Simulation summary

When Al₃Ru₄Mo in P4/mmm is calculated with r²SCAN, the elastic tensor component C11 is 416 GPa, the elastic tensor component C12 is 161 GPa, the elastic tensor component C13 is 156 GPa, the elastic tensor component C33 is 426 GPa, the elastic tensor component C44 is 114 GPa and the elastic tensor component C66 is 137 GPa. We ran r2SCAN+U on V₂SrO₅ in Pmmn and found that its elastic tensor component C11 is 186 GPa, its elastic tensor component C12 is 98.8 GPa, its elastic tensor component C13 is 48.2 GPa, its elastic tensor component C22 is 157 GPa, its elastic tensor component C23 is 40.0 GPa and its elastic tensor component C33 is 57.9 GPa. When Cu₂Hf₄AsP in Pm is calculated with r²SCAN, the elastic tensor component C11 is 295 GPa, the elastic tensor component C12 is 102 GPa, the elastic tensor component C13 is 93.7 GPa, the elastic tensor component C22 is 275 GPa, the elastic tensor component C23 is 119 GPa and the elastic tensor component C33 is 240 GPa. We ran r²SCAN on Ag₃GeSe₂S₂ in C2 and found that its elastic tensor component C11 is 78.8 GPa, its elastic tensor component C12 is 53.1 GPa, its elastic tensor component C13 is 44.8 GPa, its elastic tensor component C22 is 63.6 GPa, its elastic tensor component C23 is 51.8 GPa and its elastic tensor component C33 is 69.2 GPa. When FeNi5 in Cmmm is calculated with r²SCAN, the elastic tensor component C11 is 297 GPa, the elastic tensor component C12 is 174 GPa, the elastic tensor component C13 is 169 GPa, the elastic tensor component C22 is 297 GPa, the elastic tensor component C23 is 171 GPa and the elastic tensor component C33 is 297 GPa. We ran r2SCAN+rVV10 on C₁₂H₃₄Cl₂N₄O₂P₂Pt in P1̄ and found that its elastic tensor component C11 is 18.0 GPa, its elastic tensor component C12 is 9.3 GPa, its elastic tensor component C13 is 9.2 GPa, its elastic tensor component C22 is 20.4 GPa, its elastic tensor component C23 is 13.0 GPa and its elastic tensor component C33 is 24.9 GPa. We ran r²SCAN on GaAuAg₂F₆ in C2/m and found that its elastic tensor component C44 is 15.4 GPa, its elastic tensor component C55 is 29.1 GPa, its elastic tensor component C66 is 11.3 GPa, its elastic tensor component C15 is 37.8 GPa, its elastic tensor component C25 is 0.8 GPa and its elastic tensor component C35 is 8.1 GPa. When Ir₃Hf₂Mg in P4/mmm is calculated with r²SCAN, the elastic tensor component C11 is 289 GPa, the elastic tensor component C12 is 94.6 GPa, the elastic tensor component C13 is 144 GPa, the elastic tensor component C33 is 238 GPa, the elastic tensor component C44 is 88.5 GPa and the elastic tensor component C66 is 87.6 GPa. When CuAl in P21/m is calculated with r²SCAN, the elastic tensor component C11 is 221 GPa, the elastic tensor component C12 is 97.8 GPa, the elastic tensor component C13 is 75.2 GPa, the elastic tensor component C22 is 142 GPa, the elastic tensor component C23 is 77.3 GPa and the elastic tensor component C33 is 253 GPa. When NiBi₄S₇ in C2/m is calculated with r²SCAN, the elastic tensor component C11 is 67.2 GPa, the elastic tensor component C12 is 26.8 GPa, the elastic tensor component C13 is 21.5 GPa, the elastic tensor component C22 is 101 GPa, the elastic tensor component C23 is 17.7 GPa and the elastic tensor component C33 is 59.0 GPa. When double perovskite TaFeCa₂O₆ is calculated with r2SCAN+U, the elastic tensor component C46 is 2.7 GPa. When La₅SrP₆ in C2/m is calculated with r2SCAN+rVV10, the elastic tensor component C46 is 14.9 GPa. We ran r2SCAN+rVV10 on SnHfSe₃ in Pnma and found that its elastic tensor component C44 is 14.3 GPa, its elastic tensor component C55 is 17.7 GPa and its elastic tensor component C66 is 27.9 GPa. When ThB₄ in P4/mbm is calculated with r²SCAN, the elastic tensor component C11 is 475 GPa, the elastic tensor component C12 is 69.5 GPa, the elastic tensor component C13 is 65.2 GPa, the elastic tensor component C33 is 487 GPa, the elastic tensor component C44 is 171 GPa and the elastic tensor component C66 is 184 GPa. When In₄CuPt in P4/mmm is calculated with r²SCAN, the elastic tensor component C11 is 128 GPa, the elastic tensor component C12 is 59.1 GPa, the elastic tensor component C13 is 67.5 GPa, the elastic tensor component C33 is 132 GPa, the elastic tensor component C44 is 36.3 GPa and the elastic tensor component C66 is 33.4 GPa. When MnZrB₂O₆ in R3̄ is calculated with r2SCAN+U, the elastic tensor component C11 is 296 GPa, the elastic tensor component C12 is 111 GPa, the elastic tensor component C13 is 94.6 GPa, the elastic tensor component C33 is 175 GPa, the elastic tensor component C44 is 55.4 GPa and the elastic tensor component C14 is 20.1 GPa.